{"formula": "SrZn2Ag3", "sg": "P6/mmm", "case": "on the lattice of SrMg2Ag3", "xc": "HSEsol", "calculated band gap [eV]": 0.00}